First-principles data

the gas-phase ion-pair formation e⁻ + GaH2(SiMe3) → GaH2⁻ + SiMe3⁺ + e⁻
functional: B2GP-PLYP-D3(BJ)//ωB97X-D3(BJ)
remark: not checked against measurements
thermochemical threshold at 0 K: 8.06 eV

gas-phase dissociative electron attachment e⁻ + SiCl3(OMe) → SiCl2(OMe)⁻ + Cl
functional: PBE0-D3(BJ)//ωB97X-D3(BJ)
remark: not checked against measurements
thermochemical threshold at 0 K: 2.26 eV

gas-phase dissociative ionization e⁻ + SnMe3(NCO) → SnMe2(NCO)⁺ + CH3 + 2 e⁻
functional: ωB97M-V//ωB97X-D3(BJ)
remark: not checked against measurements
thermochemical threshold at 0 K: 9.92 eV

H⁻ formation from gaseous TiHCl₃ by electron-induced ion-pair dissociation, leaving TiCl₃⁺
functional: ωB97M-V//ωB97X-D3(BJ)
remark: not checked against measurements
thermochemical threshold at 0 K: 10.43 eV

gas-phase electron-impact dissociative ionization PbBr₃ + e⁻ → Br⁺ + PbBr₂ + 2e⁻
functional: PBE0-D3(BJ)//ωB97X-D3(BJ)
remark: not checked against measurements
thermochemical threshold at 0 K: 12.72 eV

gas-phase ion-pair formation e⁻ + BH(OtBu) → BH⁻ + OtBu⁺ (rearranged) + e⁻
functional: CCSD(T)//ωB97X-D3(BJ)
remark: not checked against measurements
thermochemical threshold at 0 K: 10.89 eV

gas-phase electron-impact dissociative ionization SeCl₂ + e⁻ → Cl⁺ + SeCl + 2e⁻
functional: ωB97M-V//ωB97X-D3(BJ)
remark: not checked against measurements
thermochemical threshold at 0 K: 15.44 eV

gas-phase dissociative electron attachment e⁻ + AlMe(vinyl) → AlMe + C2H3⁻
functional: ωB97M-V//ωB97X-D3(BJ)
remark: not checked against measurements
thermochemical threshold at 0 K: 1.42 eV

the gas-phase dissociative ionization e⁻ + NiHBr → NiBr + H⁺ + 2 e⁻
functional: r2SCAN-D4//ωB97X-D3(BJ)
remark: not checked against measurements
thermochemical threshold at 0 K: 16.25 eV

gas-phase ion-pair formation e⁻ + Pt(CO)3(NH3) → Pt(CO)2(NH3)⁻ (as loosely held pieces) + CO⁺ + e⁻
functional: ωB97M-V//ωB97X-D3(BJ)
remark: not checked against measurements
thermochemical threshold at 0 K: 14.27 eV

dissociative attachment of a free electron to TiF₂(OH)₂ (gas phase, products TiF(OH)₂⁻ and F)
functional: CCSD(T)//ωB97X-D3(BJ)
remark: not checked against measurements; spin-contaminated
thermochemical threshold at 0 K: 5.38 eV

gas-phase dissociative ionization e⁻ + SiCl(OMe)3 → SiCl(OMe)2⁺ + OCH3 + 2 e⁻
functional: r2SCAN-D4//ωB97X-D3(BJ)
remark: not checked against measurements
thermochemical threshold at 0 K: 11.68 eV